Formula; Case; Method; Remark; Result
a-SiO2 (4.1 OH/nm²); "reaction O-H* + Ru(EtCp)2 → O-Ru(EtCp)* + EtCpH (Ru(EtCp)2 = bis(ethylcyclopentadienyl)ruthenium) at a full inhibitor layer of (dimethylamino)dimethyl(octyl)silane (bound by SiMe2(nOct)(NMe2) + H* → SiC10H23* + C2H7N; 2.8 per nm²), in-plane cell area 1.45 nm², pressure of the gas 10 Pa"; transition-state theory on r²SCAN+rVV10; "not checked against measurements; from a constrained structure, not a true saddle; one patch of a glass that a learned potential made; the final products' energy is unknown; the slab has a lower form; with estimated vibrations"; "lg(r_net / s⁻¹) per site, competing pathways excluded, T = 150 °C -83.2; lg(r_net / s⁻¹) per site, competing pathways excluded, T = 250 °C -68.0; lg(r_net / s⁻¹) per site, competing pathways excluded, T = 350 °C -57.6"
hydroxylated monoclinic ZrO2 (-111) surface with a bridging OH density of 4.5 nm⁻²; reaction Ru(acac)2(CO)2 → Ru(acac)2(CO)* + CO (Ru(acac)2(CO)2 = bis(acetylacetonato)dicarbonylruthenium), in-plane cell area 1.33 nm², pressure of the gas 10 Pa; transition-state theory on HSE06-D3(BJ)//r²SCAN+rVV10; "r2SCAN+rVV10 missed its lab check on sticking probabilities; crowded by its periodic images; includes a rearrangement of the surface; the adsorbed molecule has a nearly broken bond; with estimated vibrations"; "lg(r_net / s⁻¹) per site, competing pathways excluded, T = 150 °C -17.6; lg(r_net / s⁻¹) per site, competing pathways excluded, T = 250 °C -11.5; lg(r_net / s⁻¹) per site, competing pathways excluded, T = 350 °C -7.5; lg(r_net / s⁻¹) per site, competing pathways excluded, T = 450 °C -6.3"
bare Ru(0001); "reaction Ru(EtCp)2 → C14H17Ru* + H* (by C-H scission; Ru(EtCp)2 = bis(ethylcyclopentadienyl)ruthenium) at a full inhibitor layer of (diethylamino)trimethylsilane (bound by SiMe3(NEt2) → SiC7H18N* + ½ H2; 1.9 per nm²), less one molecule per cell,, 1.57 nm² cell, gas at 10 Pa"; transition-state theory on r²SCAN+rVV10; "not checked against measurements; an unconfirmed saddle; assumes that the H is carried off; the inhibitors move aside, over an unknown barrier; with estimated vibrations"; "lg(r_net / s⁻¹) per site, competing pathways excluded, T = 150 °C 3.4; lg(r_net / s⁻¹) per site, competing pathways excluded, T = 250 °C 4.1; lg(r_net / s⁻¹) per site, competing pathways excluded, T = 350 °C 4.1"
pristine W(110); "reaction MoCl5 → MoCl5* (between the inhibitors) at a full inhibitor layer of C6H6 (bound by C6H6 → C6H5* + ½ H2; 2.7 per nm²), in-plane cell area 1.48 nm², pressure of the gas 10 Pa"; transition-state theory on optB88-vdW//r²SCAN+rVV10; "not checked against measurements; each molecule is taken to wait as the bound ion; from a constrained structure, not a true saddle; the adsorbed precursor is ionized, so this holds only at about one per cell; the inhibitors move aside, over an unknown barrier; the product can fall back, so it assumes a further step that takes 1 s; the top may be a constrained point on the way into the layer; the top may be too high; with estimated vibrations"; "lg(r_net / s⁻¹) per site, competing pathways excluded, T = 250 °C -4.9; lg(r_net / s⁻¹) per site, competing pathways excluded, T = 400 °C -2.5"